Computed values

PBEsol gives the (100) surface of Sr2NiO3Cl (space group P4/nmm) (7.6 Å film) a D(E) averaged from about 0.2 eV below to about 0.2 eV above E$_{F}$ of 0.291 states/eV per atom, a near-E$_{F}$ spin polarization of 19.19 % and a maximum local spin moment of 0.792 μ_B.
SOGGA predicts that a (001)-oriented Zn$_{8}$Pt$_{2}$Mn surface (space group Immm) (10.5 Å thick layer) (remark: not the ground state) has a D(E) averaged from about 0.2 eV below to about 0.2 eV above E$_{F}$ of 0.448 states/eV per atom and a maximum local spin moment of 3.219 μ_B.
r²SCAN+SOC predicts that the (10-10) surface of Sc3Ru3Ge2Si (space group P-62m) (17.9 Å film) has a D(E) averaged from about 0.2 eV below to about 0.2 eV above E$_{F}$ of 0.367 states/eV per atom.
HSE06 gives a (110)-oriented Pd$_{5}$Rh surface (space group P4/mmm) (5.8 Å thick layer) (remark: doubtful) a D(E) averaged from about 0.2 eV below to about 0.2 eV above E$_{F}$ of 0.972 states/eV per atom.
LDA gives a film, in (11-20) orientation, of Zr$_{3}$C (film thickness ~8 Å) a D(E) averaged from about 0.2 eV below to about 0.2 eV above E$_{F}$ of 1.016 states/eV per atom.
PBEsol gives RhTa$_{2}$Zr$_{2}$ (space group I4/mmm) a D(E) averaged from about 0.2 eV below to about 0.2 eV above E$_{F}$ of 0.971 states/eV per atom, an arithmetic mean of the Voigt and Reuss shear moduli of 56.19 GPa, a Young's modulus (Voigt–Reuss–Hill average) of 151.6 GPa, a c$_{11}$ of 229.5 GPa, a c$_{12}$ of 134.8 GPa and a c$_{13}$ of 134.2 GPa.
r2SCAN predicts that a film, in (001) orientation, of Y$_{2}$MgSe$_{3}$ (ca. 9 Å thick, in the ordered crystal's own setting, outermost Y sites occupied by Lu) has a D(E) averaged from about 0.2 eV below to about 0.2 eV above E$_{F}$ of 0.581 states/eV per atom.
BEEF-vdW gives a (100)-oriented AlScGe surface (space group P4/nmm) (11.6 Å thick layer) a D(E) averaged from about 0.2 eV below to about 0.2 eV above E$_{F}$ of 0.562 states/eV per atom.